Computed values

| crystal | symmetry | system | functional | remark | result |
|---|---|---|---|---|---|
| SnCo2U2 | P4/mbm | - | MS0 | doubtful | electronic density of states near the Fermi level (within about 0.4 eV) 1.682 states/eV per atom; spin polarization near the Fermi level 57.92 %; largest on-site spin moment 1.387 Bohr magnetons |
| NiBiTe | P3m1 | (11-20) surface, 8.0 Å film | DFT (LDA) | - | vacuum work function 4.74 eV |
| K2H2MnOF5 | P2_1/m | substitutional S on the O site (SO), 1 out of 4 | DFT-r2SCAN | not the ground state | energy of substitution 2.93 eV |
| Rh3BSn (100) | I4/mcm | 8.6 Å slab | DFT-HSE06 | - | theoretical band gap 0.00 eV |
| TaNbPdS6 | Cm | - | r2SCAN+D3(BJ) | - | K0 48 GPa |
| Pb2SO4F2 | C2/c | (001) surface, 16.4 Å film | MS0 | - | ionisation energy 5.94 eV |
| HfNbCr4 | F-43m | Co substituting for Cr, 1 in 16 | DFT-HSE06 | - | energy of substitution -0.01 eV |
| Al12Co7 | P-1 | substitutional Zn on the Al site (ZnAl) (site 4 of 6), 1 out of 24 | DFT-r2SCAN | - | electronic density of states near the Fermi level (within about 0.4 eV) 0.436 states/eV per atom; spin polarization near the Fermi level -16.30 %; cell spin magnetic moment 4.784 Bohr magnetons; largest on-site spin moment 1.246 Bohr magnetons |
| Nb4CrN5 | I4/m | (110) surface, 9.7 Å film | r2SCAN+rVV10 | - | net magnetization 0.31 μB per atom |
| SnZn2Sc2 | P4/mbm | neutral Sc vacancy (VSc), 30 atoms per supercell, pure elements as reference | DFT-PBEsol | - | ΔEf 3.02 eV |
| Ga2InPAs2 | P3m1 | substitutional C on the P site (CP) (site 2 of 2), 1 out of 8 | r2SCAN+D3(BJ) | doubtful | cell spin magnetic moment 0.499 Bohr magnetons; largest on-site spin moment 0.019 Bohr magnetons |
| EuKSiS4 | P2_1/m | substitutional Ga on the Si site (GaSi), 1 out of 4 | DFT-PBEsol | - | energy of substitution 0.92 eV |
| AlGa3In2Sb6 | Pm | neutral Al-on-Ga antisite defect (AlGa) (site 3 of 3), supercell of 24 atoms | HISS | - | theoretical widest band gap in the vicinity of the Fermi level 0.940 eV; theoretical energy of the lowest unoccupied state relative to the highest occupied state 0.940 eV |
| perite BiPbO2Cl (110) | - | 20.4 Å slab | DFT (LDA) | - | conduction band minimum below the vacuum level 3.69 eV |
| In2IrSr | - | (001) film, around 8 Å in thickness | DFT (LDA) | - | vacuum work function 3.76 eV |
| Sn2PtS6 | C2/m | - | GAM | - | average ε∞ 7.745; isotropically averaged refractive index n(λ → ∞) 2.783 |